LMBJ gives Ac2H2ClFI2 (No. 160) (superlattice with 1/1 periodicity) (remark: doubtful) an electron band mass of 2.53 m₀.
r2SCAN+SOC gives Cs2PtH2 (No. 139) a calculated VBM–CBM gap of 1.41 eV.